Calculated properties

BaI4Pb (R-3m) was studied in hybrid DFT (HSE06), where its computed lowest direct bandgap equals 3.51 eV.

I6K2Pt (P4/mnc) was studied in r2SCAN+rVV10, where its heat of formation equals -0.88 eV atom⁻¹.